The initial uptake of tetrakis(dimethylamido)hafnium after the inhibitor pyrrole (100 Pa; a full layer wherever it stays) on bare W(110) vs. amorphous Si3N4 (4.3 nm⁻² NH2, 4.3 nm⁻² NH) (precursor partial pressure 10 Pa) was studied in transition-state theory on rev-vdW-DF2//r²SCAN+rVV10 (no better than guessing on published processes) (remark: this method missed its lab check on sticking probabilities; first steps on ideal surfaces, not a film's selectivity; one patch of a glass that a learned potential made; the slab has a lower form; this approach missed its lab check on selectivity; uptake on Si3N4 is rough; uptake on W(110) is rough), where its log10 of the uptake rate on W(110) over that on Si3N4 (150 °C) equals -10.5, its log10 of the uptake rate on W(110) over that on Si3N4 (250 °C) equals -8.6 and its log10 of the uptake rate on W(110) over that on Si3N4 (350 °C) equals -7.2.